1. Ca2Pt3Sn5 in Cmc2_1, No. 36: r2SCAN V/N 22.0 Å^3/atom
2. AuRh2Se4 in Fd-3m, No. 227: r2SCAN mean Bader charge on gold atoms 0.07 e, mean Bader charge on rhodium atoms 0.33 e, mean Bader charge on selenium atoms -0.18 e
3. TmAlS3 in Ama2, No. 40: HSE06 (remark: 4f levels left out) computed direct gap Eg^dir 3.39 eV
4. Ba3LaPu2O9 in P3m1, No. 156: r2SCAN+U energy above the convex hull 61 meV per atom, crystallographic density Dx 7.37 g/cm³
5. MnV4O12 in C2, No. 5: r2SCAN+U total magnetic moment per atom 0.00 μB per atom
6. Ba3Br2F4 in I4/mmm, No. 139: r2SCAN mean Bader charge on barium atoms 1.67 e, mean Bader charge on bromine atoms -0.79 e, mean Bader charge on fluorine atoms -0.86 e
7. BiMnSe2I in C2/m, No. 12: r2SCAN+rVV10 highest spin moment in any atom-centred sphere 4.41 μB
8. Na3VSe4 in P-43m: r2SCAN+rVV10 V/N 42.9 Å^3/atom
9. Ba3InP3 in Pnma, No. 62: r2SCAN+rVV10 ∂Eg/∂p -33.8 meV/GPa, computed band gap volume deformation potential 1.24 eV, computed V(∂Eg^dir/∂V) 1.24 eV, bulk modulus of elasticity 36.8 GPa
10. LiMoSiO4 in Cmcm, No. 63: HSE06 computed band gap 3.28 eV
11. CaIrPdGe2 in I-4m2, No. 119: r2SCAN real relative permittivity (n² − k²) at 633 nm -3.7, imaginary part of the relative permittivity at 633 nm 13
12. La3Pt2Ga9 in Immm, No. 71: r2SCAN real relative permittivity (n² − k²) at 633 nm 1.5, imaginary part of the relative permittivity at 633 nm 26
13. V2Fe3Ge2 in R3m, No. 160: HSE06 computed band gap 1.26 eV
14. BaLa3Te4 in Cmmm, No. 65: r2SCAN+rVV10 interband part of Im ε(ω) at a photon energy of 3 eV 2.0, interband part of Im ε(ω) at a photon energy of 5 eV 9.0
15. Ba3Ga3Ge2 in Cmcm, No. 63: r2SCAN Vzz(Ge) -8.47 ×10²¹ V/m², Ge-site field-gradient asymmetry parameter 0.12, Ge quadrupolar coupling constant CQ (absolute value) 40.2 MHz, highest Ge NQR frequency 6.68 MHz
16. Li3Mg2TaO6 in C2/m, No. 12: r2SCAN shifted to the HSE06 gap E_onset (direct absorption, α = 1/μm) 6.23 eV, computed offset of the absorption onset above the band gap 0.25 eV, E_onset (direct absorption, α = 10/μm) 6.44 eV, direct contribution to the absorption coefficient at 589 nm 0.00 per μm, limiting efficiency of a 0.5-micrometre-thick solar cell based on the direct absorption spectrum 0.0 %